Formula; Space group; Method; Net moment [μB per atom]
tetragonal LaBa24O25; #87; DFT (r2SCAN); 0.0